DFT results

According to HSE06 ΔSCF on r2SCAN+rVV10 geometries, a C atom (in C5H5MgO3; bonded to H, 2 C and Mg) of the adsorbed product of the step O-Mg(C5H5)* + O3 → O-Mg(C5H5O3)* (earlier: MgCp2 binds at O-H and loses Cp as CpH) on α-cristobalite SiO2(101) with 4.9 single silanols per nm² (coverage 0.61 per nm²) (remark: not checked against measurements; the product may have lower forms) has a ΔEB(C 1s) relative to C bound to H, 2 C and Mg in the free Mg(C5H5)2 molecule of -1.61 eV.

At the r2SCAN ΔSCF on r2SCAN+rVV10 geometries level, a C atom (bonded to 3 H and C, and to Hf of the surface; one of 2 alike) of intact adsorbed ZnEt2 on clean m-HfO2(001) (coverage 0.95 per nm²) (remark: not checked against measurements; the surface is metastable, as it has a lower form) shows a C 1s core-level shift (CLS) relative to C bonded to 3 H and C in gas-phase ZnEt2 of 0.22 eV, an initial-state part of the C 1s shift (relative to C bonded to 3 H and C in gaseous ZnEt2) of 1.60 eV and a core-hole screening (final-state) term of the C 1s binding energy shift w.r.t. C with 3 H and one C neighbors in gas-phase DEZ of -1.38 eV.

At the PBEsol ΔSCF on r2SCAN+rVV10 geometries level, a C atom (in C2H5Zn; bonded to 2 H, C and Zn) of reacted ZnEt2 (split into C2H5Zn (on O) and C2H5 (on Zn)) on hydroxylated wurtzite ZnO(0001) surface with 5.6 OH per nm² in bridge sites (coverage 0.92 per nm²) (remark: not checked against measurements; the slab has an unscreened polarization field; other products may be lower) shows a CLS of C 1s relative to C bonded to 2 H, C and Zn in diethylzinc vapour of -2.48 eV.

According to HSE06 ΔSCF on r2SCAN+rVV10 geometries, a C atom (in C3H9OSi; bonded to 3 H and Si; one of 3 alike) of reacted SiMe3(OH) (split into C3H9OSi (on Zr) and H (on O)) on clean m-ZrO2(-111) (coverage 0.75 per nm²) (remark: not checked against measurements; other products may be lower) has a core-level C 1s binding-energy shift (relative to C bonded to 3 H and Si in gaseous SiMe3(OH)) of -0.69 eV.

According to r2SCAN ΔSCF on r2SCAN+rVV10 geometries, a C atom (bonded to 3 H and Si; one of 3 alike) of intact adsorbed SiMe3F on bare Mo(110) surface (coverage 0.89 per nm²) (remark: not checked against measurements; at best metastable, as a reacted form is lower; the hole is probably overscreened in this small cell) has a core-level C 1s binding-energy shift (relative to C bonded to 3 H and Si in gaseous SiMe3F, after adding the adsorbate-free surface's work function) of -0.98 eV and a final-state (screening) part of the C 1s shift (relative to C bonded to 3 H and Si in gaseous SiMe3F, after adding the adsorbate-free surface's work function) of -2.02 eV.